DFT results

Compound & Symmetry & Case & Functional & Remark & Result \\
\hline
SnSi5 & C2/m & - & PBE & doubtful: it includes the strain energy of another functional's geometry & E_form 0.08 eV per atom \\
TiMoAl2 intermetallic & Pmmm, orthorhombic & - & PBEsol & without LO-TO splitting & highest phonon wavenumber at q = 0 (without LO–TO splitting) 360 cm⁻¹ \\
CoMo intermetallic & P-6m2, hexagonal & - & PBE & - & volume per atom 13.3 A^3/atom \\
RuCuBaYO5 & P4mm, tetragonal & +0.8% (001) biaxial strain & PBEsol & - & average DOS within approximately ±0.2 eV of the Fermi level 0.430 states/eV per atom; spin polarization around the Fermi energy 0.27 %; ΔE vs. the undeformed cell 2.019 meV/atom; ⟨σ∥⟩ (tension positive) 3.346 GPa \\
ordered CsAl0.5Ga0.5S2 & C2, monoclinic & - & PBEsol & - & conduction-band effective mass 0.36 m₀ \\
ordered Ni2Hf0.5Zr0.5Si2 & Cmmm, orthorhombic & - & MACE-MPA-0 (machine-learned potential) & - & E_form -0.80 eV per atom \\
RuNi intermetallic & P3m1, trigonal & - & r2SCAN+rVV10 & doubtful: it includes the strain energy of another functional's geometry & E_form 0.17 eV per atom \\
orthorhombic barium titanate & - & +3% (001) biaxial strain & PBEsol & - & d_max from Ba to its first coordination shell 2.913 Å; ε⊥ (normal to the (001) plane) -1.313 % \\
titanium tungsten germanide TiWGe & P-62m, hexagonal & - & PBE & - & average DOS within approximately ±0.2 eV of the Fermi level 0.881 states/eV per atom \\
Ga2InSbAs2 & P3m1, trigonal & - & PBE & - & theoretical density 5.224 g/cm^3; mean NN distance 2.572 Å; a-axis lattice constant 4.287 Å; lattice constant c 10.50 Å; average distance from the Sb site to its 4 nearest neighbors 2.662 Å \\
zinc lanthanum oxide ZnLa2O4 & I4/mmm, tetragonal & - & PBEsol & - & E_form -2.85 eV per atom \\
VPtS4 & P2/m & - & PBE+rVV10L & - & average DOS within approximately ±0.2 eV of the Fermi level 0.434 states/eV per atom; spin polarization around the Fermi energy 74.26 %; largest local spin magnetic moment μ_spin 1.141 μ_B \\